Computed values

- Ru2BrCl5 (Pmmn, orthorhombic): r2SCAN+rVV10 Ru local moment 0.22 μB, Br local moment 0.04 μB